| compound | system | functional | remark | log₁₀ of the rate coefficient in cm³ molecule⁻¹ s⁻¹ at 100 °C in the high-pressure limit | log₁₀ of the rate coefficient in cm³ molecule⁻¹ s⁻¹ at 200 °C in the high-pressure limit | log₁₀ of the rate coefficient in cm³ molecule⁻¹ s⁻¹ at 300 °C in the high-pressure limit | log₁₀ of the rate coefficient in cm³ molecule⁻¹ s⁻¹ at 400 °C in the high-pressure limit |
|---|---|---|---|---|---|---|---|
| the gas-phase ligand exchange Ir(CH2CHCHCH2)Cp + AlCl3 → Ir(CH2CHCHCH2)Cl + AlCpCl2 | - | transition-state theory with Eckart tunneling on r2SCAN-D4//ωB97X-D3(BJ) | not checked against measurements; in ωB97M-V at 300 °C it's limited by the products' separation, so only an upper bound; the pair may be trapped as a complex | -28.0 | -23.7 | -20.9 | -18.9 |
| gas-phase proton-transfer reaction Hf(CH3O)4 + HI → Hf(CH3O)3I + CH3OH | - | transition-state theory with Eckart tunneling on PW6B95-D3(BJ)//ωB97X-D3(BJ) | the same calculation in ωB97M-V missed its lab check on rates; overstated, as the saddle lies below the reactants | -12.1 | -12.4 | -12.5 | -12.5 |
| the gas-phase oxidative addition Cu(acac) + CH3OH → CuH(CH3O)(acac) | acac: acetylacetonate | transition-state theory with Eckart tunneling on PBE0-D3(BJ)//ωB97X-D3(BJ) | the same calculation in ωB97M-V missed its lab check on rates; may be far slower at low pressure | -28.6 | -25.7 | -23.8 | -22.4 |
| silylation channel of the gas-phase MoO2F2 + Si2Cl6 reaction leading to MoO2(SiCl3)F + SiCl3F | - | transition-state theory with Eckart tunneling on PBE0-D3(BJ)//ωB97X-D3(BJ) | not checked against measurements | -42.7 | -37.0 | -33.2 | -30.5 |
| gas-phase protolysis TaH3Cp2 + HCOOH → TaH2(HCOO)Cp2 + H2 | - | transition-state theory with Eckart tunneling on r2SCAN-D4//ωB97X-D3(BJ) | the same calculation in ωB97M-V missed its lab check on rates | -25.1 | -22.9 | -21.4 | -20.3 |
| the gas-phase reaction Hf(CH3O)3Cp + SiH3NHSiH3 → Hf(N(SiH3)2)(CH3O)2Cp + CH3OH | second reactant: a molecular model of an imide bridge; surface modeled: silicon nitride | transition-state theory with Eckart tunneling on PW6B95-D3(BJ)//ωB97X-D3(BJ) | not checked against measurements | -20.8 | -19.8 | -19.2 | -18.6 |
| the gas-phase oxidative addition Ir(Me-amd)(CO)2 + CH4 → IrH(Me-amd)(CH3)(CO)2 | Me-amd: N,N'-dimethylacetamidinate | transition-state theory with Eckart tunneling on r2SCAN-D4//ωB97X-D3(BJ) | the same calculation in ωB97M-V missed its lab check on rates; may be far slower at low pressure | -32.6 | -28.4 | -25.6 | -23.6 |